First-principles data

Formula & Symmetry & System & Theory & Result \\
\hline
CuPt-ordered InGaP2(11-20) slab & - & 4.0 Å slab & r2SCAN & mean distance to the nearest neighbour 2.341 Å; distance between the film's outermost nuclei 2.632 Å; shortest distance between two atoms 2.281 Å \\
copper gallium sulfide(100) slab & Pmn21, no. 31 & 3.8 Å slab & PBE & mean distance to the nearest neighbour 2.217 Å; distance between the film's outermost nuclei 2.415 Å; shortest distance between two atoms 2.191 Å \\
GaAl2P2As(010) slab & Imm2, no. 44 & 3.9 Å slab & r2SCAN & mean distance to the nearest neighbour 2.305 Å; distance between the film's outermost nuclei 3.386 Å; shortest distance between two atoms 2.282 Å \\
CdZnO2 & P3m1 & (11-20) surface, 5.1 Å film & PBEsol & mean distance to the nearest neighbour 1.958 Å; distance between the film's outermost nuclei 3.632 Å; shortest distance between two atoms 1.861 Å \\
MgReN2 & P63/mmc & (11-20) surface, 7.2 Å film & r2SCAN & mean distance to the nearest neighbour 2.043 Å; distance between the film's outermost nuclei 6.192 Å; shortest distance between two atoms 1.949 Å \\
SnGeSeTe(11-20) slab & R3m, no. 160 & 4.2 Å slab & PBE & mean distance to the nearest neighbour 2.700 Å; distance between the film's outermost nuclei 2.022 Å; shortest distance between two atoms 2.600 Å \\
potassium & - & thin (111)-oriented layer, ≈12 Å thick, K → In substitution at the outermost K sites & PBE & mean distance to the nearest neighbour 3.917 Å; height between the outermost atoms 9.250 Å; distance from a replaced site to the nearest atom of the rest of the film 3.664 Å \\
Fe2GeSi(001) slab & P21, no. 4 & 4.6 Å slab & PBE & mean distance to the nearest neighbour 2.346 Å; distance between the film's outermost nuclei 3.326 Å; shortest distance between two atoms 2.286 Å \\
BiSbS3 & P21/m, no. 11 & 2D form, 2-layer slab & PBE+D3(BJ) & mean distance to the nearest neighbour 2.666 Å; height between the outermost atoms 15.73 Å; mean spacing of the layers 9.163 Å \\
AuAg & R-3m & (11-20) surface, 4.4 Å film & PBE & mean distance to the nearest neighbour 2.885 Å; distance between the film's outermost nuclei 2.873 Å; shortest distance between two atoms 2.866 Å \\
anti-CdI2-type Ti2O & P-3m1 & (10-10) surface, 10.3 Å film & PBE & mean distance to the nearest neighbour 2.081 Å; distance between the film's outermost nuclei 9.023 Å; shortest distance between two atoms 2.003 Å \\
NbW(001) slab & P21/m, no. 11 & 15.9 Å slab & PBE & mean distance to the nearest neighbour 2.719 Å; distance between the film's outermost nuclei 14.29 Å; shortest distance between two atoms 2.603 Å \\